Relaxed structures from a DFT study of Mo on Si's site at the Frank partial of interstitial type in Si (Fd-3m)

They can include metastable forms and reference structures, such as a clean host or a free molecule. Learned potentials proposed many of the starting structures, and made any amorphous part.

The defect in the dipole's cell (MoSi623, charge -1, net moment 1 μB), relaxed in r2SCAN:
624
Lattice="20.0514 -20.3168 -0.0005 20.2121 20.3168 -0.0013 0 0 15.3992" pbc="T T T"
Si 25.357 -12.394 0.015
Si 25.373 -10.051 0.049
Si 18.648 -9.763 0.017
Si 14.123 -9.155 0.006
Si 20.896 -9.016 0.033
Si 14.139 -6.766 0.041
Si 25.572 6.785 0.031
Si 18.799 9.018 0.032
Si 25.584 9.178 -0.002
Si 21.048 9.768 0.012
Si 14.331 12.402 0.018
Si 27.656 -9.522 0.088
Si 27.651 -7.14 0.098
Si 20.922 -6.667 0.067
Si 29.91 -6.553 0.104
Si 23.199 -5.983 0.082
Si 16.373 -5.896 0.062
Si 29.931 -4.156 0.142
Si 23.249 -3.613 0.111
Si 16.388 -3.517 0.109
Si 25.532 -2.918 0.128
Si 11.8 -2.812 0.117
Si 18.667 -2.738 0.114
Si 21.05 2.745 0.108
Si 28.01 2.877 0.055
Si 23.332 3.521 0.094
Si 16.456 3.602 0.127
Si 23.339 5.903 0.052
Si 16.497 5.978 0.089
Si 9.777 6.56 0.123
Si 18.777 6.667 0.068
Si 12.041 7.142 0.108
Si 12.037 9.523 0.09
Si 14.32 10.058 0.051
Si 25.671 -0.519 0.184
Si 18.721 -0.366 0.175
Si 21 0.372 0.166
Si 14.168 2.893 0.158
Si 9.757 4.164 0.171
Mo 28.057 0.349 0.339
Si 14.177 0.471 0.271
Si 11.915 -0.295 0.423
Si 8.294 -1.339 1.475
Si 6.006 -1.136 1.603
Si 31.447 1.404 1.613
Si 33.699 -1.11 1.681
Si 5.948 1.125 1.661
Si 33.717 1.154 1.677
Si 3.838 1.955 1.748
Si 22.076 18.35 1.741
Si 19.737 -19.147 1.766
Si 17.556 -15.996 1.849
Si 6.383 -4.766 1.842
Si 8.502 -3.634 1.841
Si 35.812 -1.941 1.756
Si 37.801 1.978 1.755
Si 22.125 16.008 1.838
Si 19.927 19.158 1.764
Si 24.116 -16.063 1.873
Si 19.751 -15.205 1.863
Si 26.442 -13.253 1.94
Si 13.088 -13.196 1.88
Si 19.753 -12.874 1.901
Si 15.269 -12.226 1.897
Si 21.988 -12.146 1.919
Si 15.277 -9.869 1.929
Si 10.81 -9.568 1.896
Si 17.505 -9.016 1.946
Si 10.857 -7.191 1.89
Si 33.322 -4.725 1.903
Si 35.618 -4.243 1.877
Si 31.189 3.696 1.86
Si 6.36 4.739 1.898
Si 33.311 4.796 1.859
Si 28.844 7.226 1.891
Si 22.198 9.027 1.938
Si 28.887 9.601 1.895
Si 24.425 9.888 1.919
Si 17.702 12.155 1.917
Si 24.43 12.246 1.885
Si 19.936 12.883 1.896
Si 26.612 13.225 1.866
Si 13.247 13.265 1.942
Si 19.931 15.215 1.858
Si 28.74 -10.44 2.017
Si 22.012 -9.81 1.956
Si 24.288 -9.182 1.976
Si 30.996 -7.488 2.018
Si 24.314 -6.819 2.005
Si 17.524 -6.654 1.983
Si 26.594 -6.197 2.028
Si 12.979 -6.03 1.97
Si 19.787 -5.879 1.996
Si 26.64 -3.791 2.05
Si 12.969 -3.594 2.032
Si 19.827 -3.515 2.032
Si 22.117 -2.784 2.038
Si 15.231 -2.737 2.041
Si 24.509 2.732 2.009
Si 19.894 3.525 2.029
Si 26.768 3.598 1.98
Si 19.922 5.89 1.994
Si 26.732 6.041 1.957
Si 13.108 6.206 2.036
Si 22.186 6.663 1.973
Si 15.389 6.826 2.011
Si 8.694 7.497 2.032
Si 15.409 9.19 1.977
Si 17.684 9.819 1.954
Si 10.954 10.448 2.015
Si 28.918 -3.146 2.109
Si 22.179 -0.406 2.079
Si 24.478 0.331 2.074
Si 17.578 0.42 2.107
Si 17.603 2.797 2.053
Si 10.792 3.155 2.13
Si 13.071 3.798 2.073
Si 15.31 -0.341 2.167
Si 28.934 -0.699 2.403
Si 10.872 0.717 2.423
Si 8.82 -0.069 3.338
Si 30.925 0.065 3.446
Si 5.027 -1.925 3.551
Si 7.146 1.595 3.582
Si 34.683 1.944 3.614
Si 20.75 -18.345 3.697
Si 32.595 -1.578 3.653
Si 2.871 -1.159 3.657
Si 36.824 -1.145 3.683
Si 2.837 1.154 3.674
Si 36.827 1.169 3.688
Si 18.913 18.355 3.693
Si 20.828 -16.002 3.784
Si 23.045 -15.265 3.801
Si 16.469 -15.226 3.783
Si 23.078 -12.951 3.841
Si 16.435 -12.904 3.818
Si 18.647 -12.098 3.831
Si 11.956 -10.228 3.822
Si 9.707 -6.537 3.805
Si 5.178 -4.214 3.758
Si 9.726 -4.148 3.789
Si 32.254 -3.862 3.83
Si 7.443 3.88 3.819
Si 29.965 4.186 3.802
Si 34.514 4.236 3.773
Si 29.986 6.571 3.813
Si 32.124 7.725 3.806
Si 25.582 9.18 3.847
Si 27.74 10.256 3.819
Si 21.049 12.11 3.824
Si 27.783 12.619 3.798
Si 23.261 12.921 3.806
Si 16.612 12.959 3.84
Si 23.222 15.243 3.768
Si 16.64 15.274 3.802
Si 18.856 16.012 3.78
Si 25.358 -12.393 3.866
Si 25.375 -10.05 3.899
Si 18.653 -9.757 3.867
Si 27.66 -9.519 3.939
Si 14.118 -9.163 3.856
Si 20.901 -9.008 3.883
Si 27.659 -7.137 3.949
Si 14.137 -6.771 3.891
Si 20.929 -6.656 3.917
Si 23.208 -5.965 3.932
Si 16.372 -5.898 3.911
Si 27.903 2.833 3.943
Si 23.34 3.517 3.927
Si 23.34 5.902 3.898
Si 16.497 5.978 3.937
Si 18.777 6.667 3.915
Si 25.571 6.786 3.876
Si 18.799 9.019 3.881
Si 12.037 9.525 3.938
Si 21.047 9.769 3.859
Si 14.322 10.057 3.901
Si 14.333 12.401 3.866
Si 29.924 -6.557 3.963
Si 29.941 -4.162 3.999
Si 23.26 -3.588 3.962
Si 16.388 -3.518 3.958
Si 25.548 -2.874 3.979
Si 11.799 -2.813 3.966
Si 18.668 -2.738 3.96
Si 18.73 -0.365 4.017
Si 21.015 0.372 3.998
Si 21.055 2.746 3.953
Si 14.168 2.892 4.006
Si 16.455 3.602 3.974
Si 9.757 4.163 4.021
Si 9.777 6.56 3.972
Si 12.041 7.142 3.957
Si 25.559 -0.449 4.065
Si 14.175 0.471 4.117
Si 27.826 0.319 4.222
Si 11.914 -0.296 4.27
Si 8.29 -1.339 5.326
Si 31.421 1.352 5.395
Si 6.001 -1.136 5.456
Si 5.944 1.125 5.513
Si 33.702 1.153 5.516
Si 19.749 -19.148 5.627
Si 35.868 -1.948 5.631
Si 33.77 -1.108 5.582
Si 3.832 1.953 5.603
Si 37.818 1.978 5.624
Si 22.076 18.35 5.593
Si 19.927 19.157 5.618
Si 24.115 -16.064 5.724
Si 17.561 -15.996 5.703
Si 19.755 -15.205 5.715
Si 13.083 -13.206 5.727
Si 15.266 -12.231 5.746
Si 10.809 -9.571 5.745
Si 10.856 -7.193 5.739
Si 6.381 -4.764 5.693
Si 35.627 -4.247 5.728
Si 8.501 -3.633 5.691
Si 31.193 3.654 5.698
Si 6.36 4.738 5.747
Si 33.31 4.785 5.706
Si 28.838 7.221 5.744
Si 28.885 9.598 5.744
Si 24.428 12.248 5.735
Si 19.937 12.883 5.746
Si 26.61 13.227 5.718
Si 19.933 15.215 5.709
Si 22.127 16.009 5.689
Si 26.442 -13.254 5.789
Si 19.756 -12.873 5.752
Si 21.99 -12.145 5.769
Si 15.275 -9.874 5.778
Si 22.013 -9.809 5.805
Si 24.288 -9.18 5.825
Si 17.503 -9.018 5.795
Si 17.522 -6.656 5.832
Si 12.978 -6.031 5.819
Si 19.785 -5.881 5.845
Si 33.332 -4.732 5.751
Si 19.92 5.89 5.841
Si 26.72 6.049 5.81
Si 22.184 6.664 5.818
Si 22.196 9.028 5.787
Si 15.41 9.189 5.827
Si 17.685 9.817 5.804
Si 24.422 9.891 5.767
Si 17.703 12.153 5.767
Si 13.254 13.259 5.793
Si 28.741 -10.442 5.867
Si 31.003 -7.497 5.872
Si 24.313 -6.816 5.853
Si 26.593 -6.195 5.874
Si 26.632 -3.785 5.899
Si 12.969 -3.595 5.881
Si 19.82 -3.517 5.881
Si 22.108 -2.786 5.889
Si 15.23 -2.737 5.889
Si 22.14 -0.409 5.939
Si 17.574 0.42 5.947
Si 24.477 2.746 5.872
Si 17.601 2.797 5.899
Si 19.891 3.526 5.873
Si 26.735 3.609 5.858
Si 13.072 3.797 5.922
Si 13.11 6.204 5.884
Si 15.39 6.825 5.86
Si 8.694 7.495 5.882
Si 10.957 10.441 5.867
Si 28.91 -3.138 5.951
Si 15.307 -0.341 6.011
Si 24.413 0.347 5.968
Si 10.793 3.154 5.979
Si 28.836 -0.694 6.237
Si 10.876 0.717 6.271
Si 8.824 -0.068 7.186
Si 30.859 0.079 7.245
Si 5.02 -1.924 7.404
Si 7.15 1.595 7.429
Si 32.536 -1.582 7.479
Si 2.862 -1.16 7.514
Si 2.834 1.153 7.533
Si 36.806 1.17 7.539
Si 34.653 1.94 7.466
Si 20.747 -18.347 7.562
Si 20.828 -16.004 7.636
Si 16.466 -15.229 7.633
Si 5.177 -4.213 7.609
Si 9.726 -4.149 7.638
Si 36.848 -1.143 7.558
Si 29.969 4.166 7.643
Si 34.509 4.233 7.626
Si 27.782 12.618 7.647
Si 23.221 15.244 7.62
Si 18.859 16.011 7.632
Si 18.93 18.354 7.559
Si 23.045 -15.266 7.652
Si 23.078 -12.952 7.691
Si 16.431 -12.907 7.667
Si 25.358 -12.394 7.715
Si 18.644 -12.1 7.681
Si 11.955 -10.232 7.671
Si 25.374 -10.051 7.747
Si 18.65 -9.76 7.717
Si 14.116 -9.166 7.705
Si 20.898 -9.011 7.733
Si 14.135 -6.774 7.74
Si 9.706 -6.538 7.654
Si 32.251 -3.873 7.672
Si 7.444 3.88 7.668
Si 23.328 5.911 7.75
Si 29.988 6.558 7.656
Si 25.561 6.793 7.727
Si 32.123 7.72 7.654
Si 18.798 9.019 7.732
Si 25.577 9.184 7.696
Si 21.047 9.768 7.71
Si 27.739 10.254 7.668
Si 21.048 12.11 7.675
Si 14.337 12.397 7.718
Si 23.259 12.923 7.656
Si 16.615 12.957 7.692
Si 16.644 15.271 7.655
Si 27.658 -9.522 7.787
Si 27.655 -7.139 7.795
Si 20.924 -6.66 7.767
Si 29.919 -6.558 7.807
Si 23.203 -5.971 7.781
Si 16.369 -5.9 7.76
Si 29.937 -4.159 7.841
Si 23.246 -3.594 7.813
Si 16.384 -3.52 7.807
Si 25.531 -2.885 7.832
Si 11.8 -2.813 7.816
Si 18.662 -2.74 7.81
Si 20.976 0.376 7.848
Si 21.036 2.749 7.805
Si 27.894 2.83 7.798
Si 23.314 3.53 7.788
Si 16.457 3.602 7.825
Si 16.498 5.978 7.788
Si 9.778 6.558 7.821
Si 18.778 6.667 7.765
Si 12.043 7.136 7.806
Si 12.041 9.516 7.786
Si 14.324 10.054 7.751
Si 25.52 -0.461 7.933
Si 18.706 -0.367 7.865
Si 14.169 2.893 7.856
Si 9.758 4.162 7.87
Si 14.178 0.471 7.967
Si 11.916 -0.296 8.12
Si 27.782 0.307 8.079
Si 8.296 -1.338 9.173
Si 6.008 -1.136 9.303
Si 31.36 1.34 9.25
Si 33.713 -1.114 9.423
Si 5.953 1.125 9.362
Si 33.65 1.147 9.361
Si 19.724 -19.149 9.484
Si 6.383 -4.764 9.542
Si 8.502 -3.633 9.54
Si 35.826 -1.943 9.475
Si 3.843 1.954 9.451
Si 37.784 1.974 9.485
Si 22.125 16.008 9.542
Si 22.07 18.35 9.455
Si 19.92 19.157 9.489
Si 24.116 -16.063 9.574
Si 17.556 -15.999 9.554
Si 19.751 -15.208 9.565
Si 26.442 -13.255 9.639
Si 13.079 -13.209 9.577
Si 19.752 -12.876 9.602
Si 15.262 -12.234 9.595
Si 21.987 -12.148 9.619
Si 15.273 -9.876 9.627
Si 10.808 -9.574 9.594
Si 17.501 -9.021 9.645
Si 10.855 -7.194 9.588
Si 33.331 -4.734 9.599
Si 35.624 -4.246 9.576
Si 31.184 3.648 9.55
Si 6.361 4.737 9.597
Si 33.303 4.781 9.557
Si 28.841 7.211 9.591
Si 22.195 9.028 9.639
Si 28.886 9.592 9.591
Si 24.42 9.894 9.617
Si 17.702 12.154 9.622
Si 24.427 12.25 9.584
Si 19.937 12.883 9.599
Si 26.61 13.228 9.566
Si 13.252 13.257 9.641
Si 19.931 15.215 9.563
Si 28.741 -10.446 9.715
Si 22.009 -9.813 9.655
Si 24.285 -9.186 9.674
Si 31.003 -7.509 9.71
Si 24.306 -6.823 9.703
Si 17.518 -6.659 9.682
Si 26.586 -6.208 9.723
Si 12.978 -6.032 9.669
Si 19.78 -5.885 9.695
Si 26.618 -3.801 9.747
Si 12.968 -3.595 9.731
Si 19.811 -3.521 9.731
Si 22.097 -2.791 9.74
Si 15.229 -2.738 9.74
Si 24.459 2.75 9.721
Si 19.889 3.526 9.732
Si 26.717 3.618 9.705
Si 19.918 5.891 9.694
Si 26.714 6.054 9.655
Si 13.11 6.204 9.736
Si 22.181 6.665 9.676
Si 15.39 6.825 9.711
Si 8.695 7.493 9.731
Si 15.41 9.189 9.679
Si 17.685 9.818 9.656
Si 10.957 10.433 9.711
Si 28.896 -3.159 9.792
Si 22.096 -0.413 9.78
Si 17.573 0.42 9.805
Si 24.347 0.352 9.806
Si 17.6 2.797 9.753
Si 10.793 3.154 9.829
Si 13.073 3.797 9.772
Si 15.306 -0.342 9.865
Si 28.81 -0.715 10.068
Si 10.877 0.717 10.121
Si 8.826 -0.07 11.036
Si 30.803 0.073 11.127
Si 5.033 -1.926 11.252
Si 32.497 -1.58 11.339
Si 7.154 1.595 11.281
Si 34.578 1.923 11.336
Si 20.755 -18.345 11.4
Si 2.878 -1.159 11.361
Si 36.785 -1.146 11.421
Si 2.842 1.153 11.376
Si 36.749 1.168 11.396
Si 18.884 18.358 11.415
Si 20.828 -16.003 11.486
Si 23.045 -15.266 11.502
Si 16.458 -15.235 11.482
Si 23.077 -12.953 11.541
Si 16.426 -12.912 11.517
Si 18.639 -12.104 11.53
Si 11.955 -10.232 11.52
Si 9.707 -6.537 11.502
Si 5.179 -4.215 11.459
Si 9.727 -4.148 11.487
Si 32.247 -3.877 11.518
Si 7.445 3.88 11.519
Si 29.966 4.157 11.497
Si 34.5 4.223 11.477
Si 29.989 6.554 11.508
Si 32.121 7.72 11.503
Si 25.578 9.188 11.543
Si 27.739 10.256 11.513
Si 21.049 12.11 11.526
Si 27.783 12.619 11.493
Si 23.261 12.92 11.508
Si 16.61 12.961 11.544
Si 23.223 15.242 11.47
Si 16.635 15.276 11.508
Si 18.851 16.013 11.484
Si 25.356 -12.397 11.564
Si 25.371 -10.055 11.596
Si 18.647 -9.764 11.566
Si 27.656 -9.53 11.635
Si 14.116 -9.166 11.555
Si 20.895 -9.015 11.582
Si 27.651 -7.152 11.642
Si 14.134 -6.773 11.591
Si 20.919 -6.665 11.617
Si 29.919 -6.589 11.643
Si 23.197 -5.978 11.63
Si 16.369 -5.901 11.611
Si 27.869 2.841 11.638
Si 23.333 5.906 11.605
Si 16.497 5.978 11.639
Si 18.777 6.667 11.618
Si 25.562 6.798 11.577
Si 18.799 9.018 11.583
Si 12.038 9.522 11.638
Si 21.047 9.768 11.562
Si 14.321 10.058 11.602
Si 14.331 12.403 11.572
Si 29.94 -4.207 11.657
Si 23.236 -3.603 11.663
Si 16.384 -3.52 11.658
Si 25.519 -2.898 11.676
Si 11.8 -2.812 11.666
Si 18.662 -2.74 11.663
Si 25.433 -0.477 11.748
Si 18.712 -0.367 11.724
Si 20.987 0.374 11.717
Si 21.044 2.747 11.661
Si 14.168 2.893 11.707
Si 23.327 3.522 11.657
Si 16.455 3.602 11.677
Si 9.758 4.163 11.72
Si 9.778 6.559 11.672
Si 12.043 7.14 11.657
Si 27.651 0.32 11.814
Si 14.177 0.471 11.82
Si 11.916 -0.296 11.971
Si 8.298 -1.339 13.025
Si 6.011 -1.136 13.154
Si 5.952 1.125 13.211
Si 33.56 1.144 13.241
Si 31.247 1.283 13.21
Si 19.735 -19.148 13.317
Si 35.75 -1.93 13.347
Si 33.613 -1.114 13.324
Si 3.842 1.954 13.299
Si 37.798 1.976 13.308
Si 22.078 18.349 13.292
Si 19.93 19.157 13.318
Si 24.117 -16.063 13.423
Si 17.555 -15.998 13.401
Si 19.75 -15.206 13.414
Si 13.075 -13.214 13.426
Si 15.259 -12.237 13.444
Si 10.81 -9.568 13.443
Si 10.856 -7.191 13.437
Si 6.384 -4.767 13.392
Si 35.61 -4.24 13.429
Si 8.503 -3.634 13.39
Si 31.169 3.627 13.411
Si 6.361 4.738 13.447
Si 33.29 4.773 13.4
Si 28.845 7.226 13.438
Si 28.887 9.601 13.436
Si 24.43 12.246 13.436
Si 19.936 12.883 13.447
Si 26.613 13.225 13.416
Si 19.931 15.215 13.41
Si 22.125 16.007 13.389
Si 26.442 -13.254 13.489
Si 19.752 -12.875 13.451
Si 21.987 -12.147 13.468
Si 15.272 -9.877 13.477
Si 22.01 -9.812 13.504
Si 24.287 -9.186 13.523
Si 17.5 -9.021 13.494
Si 17.519 -6.659 13.532
Si 12.979 -6.03 13.519
Si 19.781 -5.885 13.546
Si 33.317 -4.722 13.459
Si 19.921 5.89 13.545
Si 26.722 6.06 13.499
Si 22.184 6.665 13.526
Si 22.197 9.028 13.489
Si 15.409 9.19 13.528
Si 17.684 9.818 13.505
Si 24.424 9.889 13.47
Si 17.702 12.154 13.469
Si 13.243 13.266 13.495
Si 28.739 -10.444 13.567
Si 30.995 -7.498 13.57
Si 24.308 -6.822 13.552
Si 26.591 -6.212 13.567
Si 26.626 -3.804 13.592
Si 12.969 -3.594 13.581
Si 19.816 -3.521 13.583
Si 28.933 -3.192 13.588
Si 22.104 -2.792 13.596
Si 15.23 -2.737 13.592
Si 22.135 -0.413 13.645
Si 24.493 2.728 13.583
Si 17.601 2.797 13.604
Si 19.891 3.525 13.583
Si 26.745 3.63 13.573
Si 13.072 3.798 13.623
Si 13.109 6.206 13.586
Si 15.389 6.826 13.561
Si 8.694 7.494 13.582
Si 10.954 10.441 13.566
Si 15.308 -0.341 13.717
Si 24.407 0.321 13.707
Si 17.575 0.42 13.659
Si 10.793 3.155 13.68
Si 28.532 -0.792 13.759
Si 10.877 0.718 13.972
Si 8.826 -0.069 14.887
Si 5.028 -1.926 15.1
Si 7.152 1.595 15.131
Si 34.63 1.937 15.141
Si 20.751 -18.345 15.244
Si 32.341 -1.526 15.233
Si 2.872 -1.159 15.206
Si 36.823 -1.142 15.237
Si 30.556 0.151 15.174
Si 2.838 1.154 15.222
Si 36.788 1.172 15.22
Si 18.911 18.355 15.243
Si 20.828 -16.002 15.333
Si 16.457 -15.232 15.33
Si 5.179 -4.215 15.308
Si 9.727 -4.149 15.338
Si 34.499 4.23 15.319
Si 29.991 4.262 15.345
Si 27.785 12.616 15.346
Si 23.223 15.242 15.319
Si 18.852 16.012 15.33
Si 23.045 -15.265 15.351
Si 23.078 -12.951 15.39
Si 16.428 -12.909 15.365
Si 18.64 -12.103 15.379
Si 11.965 -10.212 15.37
Si 9.708 -6.539 15.354
Si 32.241 -3.846 15.383
Si 7.444 3.881 15.369
Si 30.016 6.615 15.357
Si 32.141 7.751 15.354
Si 27.742 10.252 15.366
Si 21.049 12.11 15.375
Si 23.261 12.92 15.357
Si 16.61 12.961 15.39
Si 16.635 15.275 15.353
